Calculated properties

r²SCAN+rVV10 run on Br/RuAl(110) with 4.0 Br atoms nm⁻² adsorbed on the originally clean surface, reaction HBr(g) → Br(surface) + 1/2 H2(g), A = 1.00 nm² per surface cell (remark: this method missed its lab check; r2SCAN+rVV10's magnetism here may be an artefact) finished: integral reaction energy at this coverage, averaged from zero coverage = -1.90 eV
r²SCAN+rVV10 run on aluminum (111) surface, bare before adsorption, with 14.5 × 10¹⁴ S atoms/cm² adsorbed, reaction S(g) → S(surface), A = 0.83 nm² per surface cell (remark: this method missed its lab check; a rebuilt layer, which a real surface needn't reach) finished: integral reaction energy at this coverage, averaged from zero coverage = -5.06 eV